Simulation summary

DFT-HSE06 predicts that interstitial H near the interface of pseudomorphic Al0.5Ga0.5N on GaN(0001) (5.1 Å into the GaN from interface 2, the N face, (000-1), of GaN against Al0.5Ga0.5N, bonded to 1 N at charge +1, bonded to 3 Ga at charge -1) (remark: one site in one model; this method missed its lab check) has an A_iso(1H) of the atom with the highest spin population, q = 0 of 1198.4 MHz.